Computed values

According to HSE06, the Hf<sub>La</sub>–Va<sub>O</sub> center in hexagonal La<sub>2</sub>O<sub>3</sub> (charge -3, spin 1, on the O site with 4 La at a mean 2.39 Å, about Cs symmetry, nucleus: La with 7 O at 2.39 to 2.82 Å, 6.58 Å from the atom with the most spin) (remark: hardly checked against measurements for such a metal; the ground state is unsure; the orbital term is left out, and may be large; the isotropic part lacks core polarization) has an isotropic part of the ¹³⁹La hyperfine tensor of 6.59 MHz and an axial component T of the ¹³⁹La A-tensor (A∥ = a<sub>iso</sub> + 2T) of -0.27 MHz.